Relaxed structures from a DFT study of a Ge dangling bond (backed by two Ge and one Si) near the interface of SiO2 on relaxed Si0.25Ge0.75(001)

They can include metastable forms and reference structures, such as a clean host or a free molecule. Learned potentials proposed many of the starting structures, and made any amorphous part.

A reaction's end (Ge70H4O72Si66), relaxed in r2SCAN:
212
Lattice="11.2212 0 0 0 11.2212 0 0.0683 0.5976 30.4881" pbc="T T T"
O 10.669 5.537 0.147
Ge 2.016 7.678 0.212
O 11.119 0.402 0.31
O 3.561 11.123 0.423
Ge 6.598 1.25 0.491
O 5.419 9.34 0.466
Si 4.763 4.856 0.719
Si 6.67 6.39 0.729
Si 9.881 10.656 0.664
Si 0.988 1.538 0.819
Si 9.668 4.503 0.885
H 10.515 9.433 1.406
Si 5.874 8.375 1.714
Si 2.752 0.357 1.803
Ge 2.843 5.885 1.785
Ge 5.62 2.98 1.943
Ge 0.428 8.283 2.033
Ge 8.24 0.298 2.062
Ge 11.062 3.055 2.138
Ge 8.311 5.734 2.311
Ge 4.163 1.586 3.327
Ge 1.499 4.42 3.322
Ge 4.287 7.238 3.261
Ge 7.056 9.802 3.314
Ge 1.594 10.006 3.318
Ge 9.87 7.214 3.44
Ge 9.727 1.607 3.533
Ge 7.016 4.186 3.591
Ge 0.031 0.105 4.743
Si 2.943 8.61 4.749
Ge 5.596 11.296 4.687
Si 2.831 2.994 4.755
Ge 0.054 5.744 4.801
Ge 5.57 5.744 4.782
Si 8.502 8.607 4.815
Si 8.44 2.938 5
Ge 1.438 1.579 6.124
Ge 1.485 7.218 6.126
Ge 7.07 7.162 6.132
Ge 6.999 1.479 6.192
Si 4.184 4.353 6.169
Si 9.867 4.365 6.223
Si 4.245 9.964 6.164
Si 9.86 9.966 6.182
Ge 5.647 8.584 7.542
Ge 2.85 11.367 7.543
Ge 0.034 2.961 7.576
Ge 5.592 2.954 7.555
Ge 2.829 5.762 7.562
Ge 8.463 5.762 7.579
Ge 0.039 8.583 7.566
Ge 8.464 11.336 7.584
Ge 4.207 1.57 9.01
Ge 9.844 1.561 9.001
Ge 1.444 4.349 9.003
Ge 7.055 4.327 8.984
Ge 4.231 7.185 8.975
Ge 9.837 7.188 9.008
Ge 7.058 9.943 9.005
Ge 1.461 9.964 9.003
Si 2.848 2.987 10.4
Si 8.473 2.962 10.384
Ge 5.615 5.744 10.379
Ge 11.22 5.728 10.402
Si 2.863 8.574 10.392
Si 8.441 8.58 10.397
Ge 0.029 11.363 10.419
Ge 5.64 11.368 10.404
Si 9.811 9.952 11.746
Ge 1.466 1.603 11.799
Ge 7.085 1.592 11.789
Si 9.823 4.321 11.779
Si 4.215 4.359 11.769
Ge 1.454 7.147 11.757
Ge 7.034 7.174 11.77
Si 4.242 9.953 11.758
Ge 8.427 5.719 13.144
Ge 11.185 8.533 13.09
Ge 5.659 3.046 13.161
Ge 11.244 3.001 13.218
Ge 2.828 5.707 13.204
Ge 5.592 8.566 13.19
Ge 2.909 11.378 13.152
Ge 8.487 11.359 13.184
Ge 1.392 9.951 14.419
Ge 4.342 1.6 14.578
Ge 9.844 1.595 14.635
Ge 9.836 7.083 14.558
Ge 4.141 7.18 14.633
Ge 7.088 9.916 14.582
Ge 1.448 4.336 14.729
Ge 7.001 4.457 14.678
Si 8.512 8.526 15.937
Si 2.666 8.588 15.916
Si 2.885 2.865 16.044
Si 8.429 3.018 15.981
Ge 0.085 11.341 15.954
Ge 5.76 11.363 16
Ge 11.242 5.813 16.138
Ge 5.571 5.917 16.138
Ge 3.773 10.362 17.029
Si 2.044 0.852 17.127
Si 10.313 9.511 17.119
Si 7.22 1.552 17.338
Si 0.838 7.832 17.259
Si 4.272 4.292 17.373
Si 7.058 7.39 17.43
Ge 9.899 4.204 17.487
H 10.915 3.157 17.97
O 8.432 0.907 18.275
O 7.736 6.279 18.397
Si 5.553 2.667 18.542
O 3.31 5.088 18.488
O 6.485 8.555 18.457
H 3.971 10.006 18.498
O 9.902 9.948 18.66
O 1.87 0.796 18.788
O 1.035 7.704 18.908
O 4.379 1.596 18.974
Si 8.882 5.503 19.229
Si 9.012 11.094 19.379
O 0.897 5.209 19.627
Si 2.941 1.585 19.717
Si 2.393 4.627 19.744
O 2.296 3.045 19.829
O 9.952 6.609 19.767
O 6.215 3.191 19.925
Si 6.649 9.172 19.95
Si 0.334 6.692 19.962
O 7.703 10.391 20.034
O 9.959 0.644 20.469
O 8.157 4.835 20.525
O 5.206 9.709 20.493
Si 6.702 4.288 20.988
O 5.586 5.461 21.024
O 7.141 8.02 20.997
O 2.989 5.128 21.148
O 3.193 1.011 21.19
O 3.948 7.53 21.246
O 0.688 7.112 21.474
Si 4.22 5.999 21.686
Si 4.406 9.005 21.725
Si 10.553 11.481 21.941
O 10.072 9.948 22.118
O 3.116 9.844 22.198
O 0.943 11.483 22.184
O 6.82 3.531 22.396
Si 2.551 11.361 22.379
Si 6.929 8.008 22.607
O 5.518 8.78 22.912
O 9.89 1.236 23.044
Si 0.502 6.862 23.055
O 6.917 6.495 23.16
O 4.227 5.856 23.296
O 11.033 5.44 23.388
O 8.129 8.734 23.364
Si 9.672 9.137 23.444
O 10.708 7.945 23.663
O 3.086 0.66 23.815
O 1.918 6.988 23.81
Si 6.549 3.082 23.917
O 5.168 2.265 24.071
O 7.701 2.038 24.343
Si 9.31 1.949 24.376
O 9.882 3.436 24.441
Si 3.214 6.307 24.48
Si 10.152 4.989 24.672
Si 7.181 5.942 24.666
O 9.762 10.073 24.715
O 6.552 4.449 24.807
O 8.781 5.832 24.84
Si 4.072 1.393 24.877
O 2.828 4.998 25.327
O 3.931 7.391 25.434
O 9.734 1.178 25.738
O 3.176 2.428 25.729
O 6.532 7.018 25.706
O 4.767 11.584 25.934
O 10.998 5.206 26.025
Si 10.236 10.884 25.981
O 0.63 10.856 26.119
Si 3.234 3.882 26.412
Si 5.185 7.602 26.437
O 5.194 9.167 26.874
O 4.678 4.179 27.07
Si 4.503 10.604 27.214
O 9.6 10.161 27.284
O 2.895 10.504 27.394
Si 1.414 11.102 27.518
O 2.203 3.905 27.632
Si 10.754 5.183 27.618
O 1.305 1.45 27.849
O 5.007 6.71 27.777
O 9.237 5.669 27.94
O 10.962 3.663 28.2
Si 5.255 5.164 28.21
O 6.825 4.782 28.322
O 0.585 6.218 28.284
Si 1.187 2.949 28.417
O 5.058 11.186 28.643
Si 10.289 9.762 28.69
O 0.606 10.293 28.669
Si 8.086 5.472 29.053
O 10.34 8.212 29.08
O 4.543 4.962 29.649
Si 0.276 7.142 29.604
O 7.525 6.855 29.738
H 7.42 2.375 29.765
O 9.41 10.553 29.807
O 1.596 2.91 29.977
O 8.703 4.509 30.225
Si 5.092 11.355 30.276

A reaction's end (Ge70H4O72Si66), relaxed in HSE06:
212
Lattice="11.2212 0 0 0 11.2212 0 0.0683 0.5976 30.4881" pbc="T T T"
O 10.566 5.573 0.12
O 11.14 0.31 0.372
Ge 6.679 1.17 0.501
Ge 1.672 7.418 0.492
O 5.379 9.294 0.467
O 3.586 11.116 0.456
Si 4.801 4.826 0.729
Si 6.685 6.379 0.744
Si 0.973 1.481 0.807
Si 10.088 10.366 0.835
Si 9.636 4.498 0.903
Si 5.886 8.37 1.724
Si 2.765 0.378 1.821
Ge 5.675 2.933 1.929
Ge 2.91 5.816 1.882
Ge 8.345 0.186 2.034
Ge 0.106 8.641 1.97
Ge 11.06 3.037 2.109
Ge 8.315 5.751 2.341
Ge 4.175 1.607 3.332
Ge 1.463 4.405 3.339
Ge 4.302 7.267 3.29
Ge 7.052 9.818 3.328
Ge 1.587 10.029 3.318
Ge 9.867 7.275 3.431
Ge 9.714 1.597 3.517
Ge 7.013 4.186 3.594
Ge 0.041 0.138 4.746
Si 2.921 8.627 4.748
Ge 5.59 11.306 4.688
Si 2.833 3.008 4.761
Ge 5.572 5.746 4.791
Ge 0.035 5.784 4.781
Si 8.482 8.614 4.832
Si 8.443 2.939 4.993
Ge 1.44 1.596 6.135
Ge 1.478 7.226 6.125
Ge 7.066 7.167 6.145
Ge 6.999 1.486 6.19
Si 4.179 4.365 6.175
Si 9.864 4.381 6.204
Si 4.234 9.976 6.159
Si 9.861 9.983 6.172
Ge 2.849 0.159 7.546
Ge 5.637 8.595 7.54
Ge 0.033 2.985 7.57
Ge 5.592 2.962 7.552
Ge 2.824 5.774 7.564
Ge 8.463 5.765 7.579
Ge 0.032 8.597 7.56
Ge 8.467 11.345 7.582
Ge 4.207 1.581 9.012
Ge 9.844 1.577 8.994
Ge 7.053 4.333 8.984
Ge 1.442 4.362 9.006
Ge 4.226 7.199 8.976
Ge 9.835 7.199 9.005
Ge 1.457 9.975 9.001
Ge 7.057 9.952 9
Si 2.847 2.997 10.4
Si 8.472 2.971 10.382
Ge 11.218 5.742 10.403
Ge 5.613 5.754 10.375
Si 2.86 8.587 10.391
Si 8.437 8.588 10.395
Ge 0.028 11.377 10.414
Ge 5.641 11.378 10.402
Si 9.809 9.962 11.737
Ge 1.466 1.612 11.798
Ge 7.086 1.6 11.786
Si 9.821 4.33 11.775
Si 4.215 4.37 11.765
Ge 1.454 7.158 11.756
Ge 7.031 7.182 11.769
Si 4.24 9.963 11.754
Ge 8.425 5.724 13.142
Ge 11.182 8.546 13.084
Ge 11.242 3.012 13.214
Ge 5.659 3.056 13.155
Ge 2.829 5.718 13.201
Ge 5.587 8.574 13.188
Ge 2.911 11.386 13.15
Ge 8.487 11.366 13.179
Ge 1.394 9.958 14.416
Ge 9.835 7.093 14.549
Ge 4.343 1.609 14.574
Ge 9.842 1.603 14.63
Ge 4.138 7.191 14.637
Ge 7.089 9.923 14.575
Ge 1.449 4.347 14.723
Ge 7 4.46 14.679
Si 8.511 8.531 15.927
Si 2.659 8.598 15.919
Ge 0.089 11.352 15.942
Si 2.887 2.875 16.034
Si 8.431 3.02 15.983
Ge 5.761 11.372 15.992
Ge 11.239 5.822 16.129
Ge 5.57 5.92 16.137
Ge 3.771 10.377 17.022
Si 2.047 0.868 17.114
Si 10.313 9.52 17.1
Si 7.217 1.557 17.339
Si 0.828 7.839 17.256
Si 4.268 4.295 17.372
Si 7.068 7.385 17.424
Ge 9.913 4.203 17.48
H 10.933 3.157 17.958
O 8.413 0.914 18.294
O 7.762 6.273 18.373
Si 5.544 2.669 18.533
O 3.306 5.077 18.491
O 6.497 8.538 18.459
H 3.973 10.02 18.493
O 9.894 9.959 18.634
O 1.861 0.823 18.772
O 1.011 7.707 18.905
O 4.362 1.609 18.956
Si 8.889 5.493 19.222
Si 9.01 11.089 19.374
O 0.906 5.224 19.647
Si 2.932 1.594 19.709
Si 2.396 4.632 19.755
O 9.95 6.592 19.784
O 2.293 3.052 19.852
O 6.202 3.18 19.92
Si 6.659 9.157 19.948
Si 0.328 6.701 19.973
O 7.714 10.373 20.031
O 9.969 0.616 20.467
O 8.15 4.814 20.501
O 5.215 9.693 20.481
Si 6.707 4.262 20.985
O 7.146 8.012 21
O 5.591 5.428 21.056
O 3.195 1.002 21.171
O 2.998 5.137 21.151
O 3.984 7.52 21.276
O 0.67 7.146 21.482
Si 4.231 5.985 21.709
Si 4.429 9.004 21.728
Si 10.571 11.477 21.939
O 3.139 9.842 22.191
O 10.074 9.965 22.174
O 0.96 11.469 22.173
O 6.854 3.493 22.383
Si 2.567 11.355 22.366
Si 6.938 8.006 22.608
O 5.546 8.807 22.911
O 9.924 1.252 23.026
Si 0.506 6.903 23.066
O 6.894 6.496 23.164
O 4.213 5.835 23.316
O 11.023 5.488 23.387
O 8.152 8.695 23.365
Si 9.672 9.151 23.494
O 10.749 7.997 23.712
O 3.104 0.656 23.801
O 1.926 6.999 23.811
Si 6.579 3.052 23.904
O 5.213 2.216 24.056
O 7.738 2.025 24.348
Si 9.346 1.96 24.354
O 9.889 3.455 24.38
Si 3.207 6.308 24.493
Si 10.141 5.001 24.65
Si 7.17 5.927 24.657
O 6.561 4.426 24.783
O 8.768 5.83 24.83
O 9.674 10.065 24.787
Si 4.093 1.382 24.863
O 2.803 5.015 25.353
O 3.933 7.388 25.443
O 9.812 1.212 25.712
O 3.21 2.448 25.683
O 6.525 6.988 25.71
O 4.756 11.579 25.945
O 10.969 5.176 26.017
Si 10.227 10.904 26.005
O 0.618 10.772 26.116
Si 3.226 3.878 26.407
Si 5.191 7.595 26.438
O 5.222 9.161 26.864
O 4.656 4.197 27.082
Si 4.511 10.584 27.214
O 9.584 10.296 27.36
O 2.906 10.434 27.374
Si 1.425 11.026 27.5
O 2.188 3.838 27.617
Si 10.729 5.085 27.601
O 1.325 1.378 27.802
O 5.011 6.717 27.786
O 9.228 5.585 27.962
O 10.943 3.558 28.14
Si 5.239 5.172 28.223
O 6.8 4.766 28.348
O 0.58 6.09 28.293
Si 1.175 2.865 28.381
Si 10.304 9.753 28.7
O 0.64 10.231 28.672
O 5.039 11.16 28.654
O 10.35 8.157 28.872
Si 8.07 5.436 29.075
Si 0.177 7.081 29.512
H 7.435 2.318 29.744
O 4.522 4.988 29.659
O 7.533 6.831 29.75
O 1.554 2.831 29.942
O 9.502 10.386 29.942
O 8.669 4.481 30.259
Si 5.103 11.332 30.291
H 2.745 9.033 30.443

A reaction's end (Ge70H4O72Si66), relaxed in HSE06:
212
Lattice="11.2212 0 0 0 11.2212 0 0.0683 0.5976 30.4881" pbc="T T T"
O 10.67 5.549 0.127
Ge 1.938 7.771 0.221
O 11.137 0.312 0.381
O 5.393 9.273 0.442
Ge 6.732 1.107 0.501
O 3.622 11.131 0.462
Si 5.056 4.674 0.642
Si 6.747 6.395 0.721
Si 0.98 1.474 0.809
Si 10.118 10.336 0.843
Si 9.682 4.506 0.867
H 3.671 5.073 1.205
Si 5.842 8.346 1.713
Si 2.767 0.362 1.813
Ge 0.183 8.589 1.886
Ge 5.749 2.836 1.971
Ge 2.466 6.139 2.007
Ge 8.366 0.128 2.051
Ge 11.034 3.01 2.108
Ge 8.361 5.749 2.319
Ge 4.15 1.598 3.338
Ge 4.253 7.256 3.287
Ge 7.023 9.792 3.329
Ge 1.565 10.02 3.303
Ge 1.377 4.384 3.391
Ge 9.883 7.306 3.401
Ge 9.694 1.58 3.527
Ge 7.038 4.2 3.583
Ge 0.032 0.129 4.745
Ge 5.572 11.3 4.692
Si 2.819 3.012 4.768
Ge 5.55 5.734 4.771
Ge 11.197 5.798 4.816
Si 2.903 8.646 4.755
Si 8.47 8.603 4.822
Si 8.436 2.94 5
Ge 1.426 1.59 6.136
Ge 1.464 7.228 6.126
Ge 7.049 7.159 6.132
Ge 6.985 1.485 6.188
Si 4.168 4.363 6.176
Si 9.837 4.378 6.234
Si 4.221 9.978 6.172
Si 9.845 9.979 6.167
Ge 5.628 8.59 7.538
Ge 2.836 0.16 7.554
Ge 0.025 2.983 7.577
Ge 5.579 2.957 7.553
Ge 2.814 5.777 7.563
Ge 8.431 5.762 7.591
Ge 0.016 8.597 7.562
Ge 8.457 11.344 7.578
Ge 4.194 1.581 9.018
Ge 9.833 1.575 8.995
Ge 7.031 4.329 8.995
Ge 1.435 4.362 9.007
Ge 4.216 7.199 8.978
Ge 9.818 7.198 9.005
Ge 1.442 9.973 9.004
Ge 7.047 9.951 8.997
Si 2.837 2.999 10.404
Si 8.461 2.97 10.384
Ge 11.206 5.742 10.401
Ge 5.597 5.754 10.382
Si 2.849 8.587 10.392
Si 8.426 8.59 10.396
Ge 5.631 11.376 10.402
Ge 11.237 11.377 10.418
Si 9.799 9.962 11.739
Ge 1.456 1.613 11.8
Ge 7.076 1.598 11.787
Si 9.812 4.331 11.775
Si 4.203 4.37 11.771
Ge 1.444 7.158 11.755
Ge 7.02 7.183 11.77
Si 4.231 9.962 11.754
Ge 8.417 5.726 13.142
Ge 11.174 8.546 13.084
Ge 11.233 3.014 13.214
Ge 5.651 3.056 13.156
Ge 2.818 5.719 13.204
Ge 5.579 8.575 13.189
Ge 2.904 11.387 13.151
Ge 8.478 11.366 13.181
Ge 1.387 9.958 14.415
Ge 4.337 1.608 14.576
Ge 9.835 1.603 14.629
Ge 9.829 7.095 14.55
Ge 4.13 7.191 14.636
Ge 7.082 9.923 14.577
Ge 1.44 4.348 14.724
Ge 6.994 4.46 14.679
Si 8.509 8.535 15.93
Si 2.653 8.6 15.918
Ge 0.084 11.353 15.941
Si 2.88 2.876 16.033
Si 8.426 3.021 15.981
Ge 5.757 11.372 15.996
Ge 11.233 5.824 16.128
Ge 5.566 5.923 16.135
Ge 3.766 10.377 17.022
Si 2.042 0.869 17.111
Si 10.31 9.527 17.107
Si 7.217 1.559 17.342
Si 0.823 7.841 17.255
Si 4.264 4.296 17.366
Si 7.066 7.388 17.422
Ge 9.909 4.203 17.476
H 10.93 3.158 17.951
O 8.414 0.924 18.302
O 7.759 6.275 18.37
Si 5.541 2.671 18.526
O 3.305 5.075 18.49
O 6.499 8.544 18.454
H 3.965 10.019 18.493
O 9.9 9.974 18.641
O 1.857 0.822 18.769
O 4.359 1.607 18.941
O 1.011 7.704 18.902
Si 8.887 5.493 19.217
Si 9.012 11.101 19.385
O 0.906 5.218 19.641
Si 2.934 1.591 19.703
Si 2.396 4.628 19.752
O 9.95 6.59 19.779
O 2.293 3.048 19.851
O 6.191 3.185 19.915
Si 6.663 9.161 19.945
Si 0.328 6.695 19.968
O 7.715 10.377 20.033
O 9.962 0.631 20.483
O 8.148 4.811 20.494
O 5.218 9.693 20.479
Si 6.704 4.264 20.978
O 7.153 8.012 20.991
O 2.999 5.132 21.149
O 5.594 5.436 21.05
O 3.208 0.995 21.161
O 3.978 7.518 21.263
O 0.674 7.137 21.476
Si 4.231 5.986 21.701
Si 4.43 8.998 21.722
Si 10.579 11.496 21.952
O 3.14 9.837 22.185
O 10.082 9.984 22.186
O 0.971 11.479 22.165
O 6.85 3.491 22.373
Si 2.576 11.353 22.358
Si 6.947 8.004 22.6
O 5.547 8.79 22.903
O 9.957 1.276 23.051
Si 0.5 6.888 23.058
O 6.927 6.494 23.154
O 4.22 5.839 23.308
O 11.006 5.476 23.37
O 8.152 8.711 23.353
Si 9.676 9.152 23.493
O 10.746 7.988 23.695
O 3.121 0.651 23.79
O 1.919 6.971 23.809
Si 6.589 3.058 23.898
O 5.23 2.213 24.06
O 7.761 2.049 24.338
Si 9.367 1.97 24.385
O 9.936 3.454 24.472
Si 3.21 6.299 24.488
Si 10.169 5.015 24.675
Si 7.188 5.931 24.653
O 6.569 4.434 24.77
O 9.681 10.048 24.797
Si 4.107 1.372 24.857
O 8.782 5.825 24.852
O 2.835 5.003 25.358
O 3.93 7.392 25.429
O 9.784 1.191 25.738
O 3.216 2.432 25.676
O 6.526 6.998 25.691
O 4.769 11.565 25.935
O 11.04 5.267 26.004
Si 10.218 10.887 26.022
O 0.612 10.787 26.123
Si 3.275 3.861 26.399
Si 5.188 7.59 26.424
O 5.208 9.149 26.872
O 4.739 4.155 27.017
Si 4.508 10.581 27.211
O 9.582 10.259 27.369
O 2.902 10.459 27.373
Si 1.421 11.052 27.504
Si 10.828 5.179 27.598
O 2.29 3.836 27.654
O 1.328 1.407 27.798
O 5.015 6.681 27.755
O 9.324 5.678 27.943
O 11.016 3.637 28.112
Si 5.34 5.139 28.135
O 6.919 4.816 28.216
O 0.674 6.162 28.31
Si 1.216 2.897 28.383
O 5.049 11.161 28.644
Si 10.308 9.742 28.718
O 0.633 10.263 28.677
O 10.374 8.156 28.928
Si 8.146 5.494 29.016
O 4.71 4.869 29.602
Si 0.284 7.138 29.573
O 7.556 6.863 29.71
H 7.477 2.329 29.773
O 9.499 10.398 29.948
O 1.557 2.841 29.953
O 8.703 4.526 30.21
Si 5.117 11.315 30.278
